Computed values

- individual Nb atom on the (100) surface of Fe: RPBE (remark: the same calculation in r2SCAN+rVV10 missed its lab check on barriers; functionals disagree on its spin) hopping diffusion barrier in the easiest direction 0.347 eV, barrier for exchange with a surface atom 0.717 eV
- O₃/NiO(100), clean surface, coverage 0.73 × 10¹⁴ cm⁻², molecular state: r²SCAN+rVV10 (remark: the gap nearly closes, so it's sensitive to the cell and method; no Hubbard U) net Bader charge on the adsorbate -0.76 e, vacuum level shift on adsorption 0.78 eV, magnitude of the adsorbate's Hirshfeld spin moment 0.87 μB
- α-Al₂O₃ (space group R3̄c, no. 167), substitutional arsenic on the oxygen site, spin magnetic moments of 1 and 0 μB in charge states +2 and +1, respectively: r2SCAN meta-GGA (remark: one charge is never the lowest (negative U)) mass-weighted displacement ΔQ between the charge states (+2/+1) 2.33 amu^½ Å, largest displacement of an atom between the charge states (+2/+1) 0.19 Å
- AlH(CH₃)₂ on Al/Sc-terminated Al₃Sc(111) with 4.3 preadsorbed N(CH₃)₂ per nm², in-plane cell area 1.16 nm²: RPBE//rev-vdW-DF2 (remark: the same calculation in rev-vdW-DF2 missed its lab check on clean surfaces) adsorption energy (negative if bound) -0.41 eV
- Ni(CH₂CHCH₂)₂* → Ni(CH₂CHCH₂)* + CH₂CHCH₂* step on Si-terminated NiSi₂(111) already holding 2.6 N(CH₃)₂* per nm², in-plane cell area 1.15 nm²: rev-vdW-DF2 (remark: this method missed its lab check on clean surfaces' barriers) activation barrier from the adsorbed reactant 0.31 eV, energy of the transition state relative to the gas-phase reactant -1.82 eV, energy of the transition state less that on the clean surface, both relative to the gas 0.91 eV
- amorphous mixed oxide of indium, gallium and zinc in the atomic proportions 3:1:1, O atom (bonded to 3 In and 1 Zn; 2.81 Å from the defect) at an O vacancy holding one H (charge -1; as H on metal; the missing O was bonded to 2 In and 2 Zn; nearest metals Zn at 1.9 Å, In at 2.2 Å, In at 2.3 Å, Zn at 2.3 Å and Zn at 3.0 Å): LAK on r²SCAN geometries (remark: such values missed their lab check; a learned potential made the glass; it may ionize in a larger cell; metals trap two of the electrons, and in HSE06 such forms are almost never as stable as charge +1) quadrupole coupling C_Q of ¹⁷O 2.92 MHz
- Rh (space group Fm3̄m, no. 225), atomic Cl_ads on the (111) face, vicinal (332) face without reconstruction, 12.3 Å terraces separated by close-packed B ledges (triangular microfacets), one Cl per 8.0 Å of ledge, occupying an hcp hollow at the centre of the terrace and bonding to 3 terrace Rh: r²SCAN+rVV10 on rescaled PBEsol geometries (remark: not checked against measurements; run without spin, though the metal is nearly magnetic) energy relative to its best terrace site 0.12 eV
- BHF_ads on iridium (100): optB88-vdW//rev-vdW-DF2 (remark: the same calculation in rev-vdW-DF2 missed its lab check; some starts fell apart, so it may be short-lived) formation energy (against BH3(g), HF(g) and H2(g)) -2.57 eV